First-principles data

orthorhombic GaAlN2(100) surface (Pmn21), 6.3 Å slab by PBEsol -> surface energy 2.12 J/m2
tetragonal yttrium nickel borocarbide (YNi2B2C) (I4/mmm), (100) surface, 5.3 Å slab by rev-vdW-DF2 (remark: doubtful: it includes the strain energy of another functional's geometry) -> surface energy 2.48 J/m2
tetragonal In3Al2P5(100) surface (I-4m2), 8.1 Å slab by r2SCAN (remark: doubtful: it includes the strain energy of another functional's geometry) -> surface energy 0.82 J/m2
orthorhombic Ga2AsSb(010) surface (Pmc21), 14.6 Å slab by vdW-DF-cx (remark: doubtful: it includes the strain energy of another functional's geometry) -> surface energy 0.57 J/m2